Simulation summary

With r²SCAN, we obtain for the (110) surface of MgZr2Rh (P4mm) (6.8 Å film) a WF of 3.84 eV.
Calculations on the (100) surface of FeTi4 (I4/m, no. 87) (3.5 Å film) with GGA-PBEsol yield a D(E) averaged from about 0.2 eV below to about 0.2 eV above E_F of 1.236 states/eV per atom.
With GAM, we obtain for the (100) surface of RhCu2In (I-4m2) (3.9 Å film) (remark: doubtful: it includes the strain energy of another functional's geometry) an E_surf of 1.36 J/m^2.
With PET-OMat-S (machine-learned potential), we obtain for a neutral V-on-Al antisite in VMoMnFeAl (R3m) (35-atom cell, from the pure elements) an E_form of 0.83 eV.
Calculations on the (100) surface of VO2 (P-1) (4.6 Å film) with GGA-PBEsol yield a net spin moment of 0.33 μB/atom.
Calculations on the (11-20) surface of Ag2PdY3 (P-3m1, no. 164) (7.5 Å film) with r2SCAN+SOC yield a WF of 3.27 eV.
Calculations on the (11-20) surface of SrHfP2 (R3m) (9.6 Å film) with r2SCAN+SOC yield an electron affinity of 3.34 eV.
Calculations on the (11-20) surface of KScS2 (R-3m) (3.8 Å film) with r²SCAN yield an electron affinity of 2.37 eV.
With LDA, we obtain for a neutral H_i center in Cu3Na2KP2 (R-3m, no. 166) (32-atom cell) a calculated HOMO-LUMO gap of 0.000 eV.
With r2SCAN+rVV10, we obtain for the (110) surface of InLaMgSr (F-43m, no. 216) (11.2 Å film) a D(E) averaged from about 0.2 eV below to about 0.2 eV above E_F of 0.800 states/eV per atom.
With r²SCAN, we obtain for the (010) surface of Ba3Sr2Pt (Immm) (12.3 Å film) an E_surf of 0.35 J/m^2.
With GGA-PBEsol, we obtain for Na2BrCl (P4/mmm, no. 123) a volume of 24.2 Å³/atom.
Calculations on a neutral V_Ga center (next to 1 Ga, 2 Ir and 2 Rh) in Ga4Rh3IrLa2 (P-4m2, no. 115) (30-atom cell, from the pure elements) with GGA-PBEsol (remark: doubtful) yield an E_form of 2.49 eV.
With r2SCAN+SOC, we obtain for the (10-10) surface of AlAg2Y3 (P-3m1, no. 164) (4.4 Å film) a WF of 3.01 eV.
Calculations on the (11-20) surface of CrCdTlCl6 (P312, no. 149) (9.7 Å film) with MACE-MPA-0 (machine-learned potential) yield an E_surf of 0.16 J/m^2.
Calculations on a W_Te center in alpha-tellurium dioxide (P41212, no. 92) (1 in 8) with HSE (remark: doubtful: differences from other cells or methods may come from unequal k-meshes, smearings or other settings) yield a maximum atom-resolved spin moment of 1.053 μB.
With HSE, we obtain for a neutral In vacancy in Hf6PdIn2 (P-62m) (27-atom cell) a D(E) averaged from about 0.4 eV below to about 0.4 eV above E_F of 0.642 states/eV per atom.
Calculations on RaBa3F8 (Pm-3m, no. 221) with PET-MAD-S 1.6 (machine-learned potential) yield a volume of 20.3 Å³/atom.
With r²SCAN, we obtain for AlCdAsSe (R3m, no. 160) a lattice constant a of 4.120 angstrom and a unit-cell parameter c of 20.74 angstrom.
In experiments on undoped PbAg2GeS4 (orthorhombic, Ama2), the band gap is 1.68 eV. With r²SCAN, we obtain for a neutral Ag_Ge center in PbAg2GeS4 (Ama2, no. 40) (32-atom cell) a calculated largest energy gap near the Fermi level of 1.447 eV and a calculated HOMO-LUMO gap of 0.000 eV.
Calculations on the (110) surface of ZnHgSSe (P2221, no. 17) (4.1 Å film) with GGA-PBEsol yield a VBM depth below vacuum of 5.72 eV.
With GW (G0W0@r2SCAN), we obtain for Ge4SeTe3 (Cm, no. 8) a calculated largest energy gap near the Fermi level of 0.528 eV and a calculated HOMO-LUMO gap of 0.528 eV.
With optB88-vdW, we obtain for a (110) thin film of InNiPtHf (about 9 Å thick) a WF of 4.46 eV.
With vdW-DF-C09, we obtain for a neutral V_Sc center in HfSc2S4 (Cmmm, no. 65) (28-atom cell) a D(E) averaged from about 0.4 eV below to about 0.4 eV above E_F of 0.346 states/eV per atom.
With r²SCAN, we obtain for a neutral V_Tl center in FeTl2LiF6 (Fm-3m, no. 225) (40-atom cell) an average nearest-neighbor outward relaxation at the defect site of 0.008 angstrom and a maximum displacement of a host atom from its unrelaxed position of 0.315 angstrom.
With r²SCAN, we obtain for a neutral V_Fr center in TlNaFr2F6 (Fm-3m, no. 225) (40-atom cell) (remark: doubtful: the cell's symmetry or starting geometry may have kept it from a lower structure) an average nearest-neighbor outward relaxation at the defect site of 0.085 angstrom and a maximum displacement of a host atom from its unrelaxed position of 0.089 angstrom.
Calculations on Bi6O3GeS5 (Cm, no. 8) (close pair) with GW (G0W0@r2SCAN) yield a calculated largest energy gap near the Fermi level of 0.469 eV and a calculated HOMO-LUMO gap of 0.469 eV.
With mBEEF, we obtain for the (001) surface of AuO (C2/c, no. 15) (10.2 Å film) a WF of 6.08 eV.
With HISS, we obtain for the (010) surface of CuRh5Y6 (Cmmm, no. 65) (7.2 Å film) a calculated energy gap of 0.00 eV.
Calculations on Cs4Pb3GeSb4 (Cm) with BEEF-vdW (remark: doubtful: it includes the strain energy of another functional's geometry) yield a ΔH_mix relative to CsGeSb (P63mc) and CsPbSb (P63mc) of 12.45 meV atom⁻¹.
Calculations on Ga3AgAu4Ba2 (P-4m2, no. 115) with optB88-vdW yield a D(E) averaged from about 0.4 eV below to about 0.4 eV above E_F of 0.497 states/eV per atom.
Experiment gives undoped MgTe (β, wurtzite, P63mc) a band gap of 3.49 eV (direct). Calculations on As substituting for Mg in wurtzite MgTe (P63mc) (1 in 18) with GGA-PBEsol (remark: doubtful) yield a calculated largest energy gap near the Fermi level of 0.532 eV.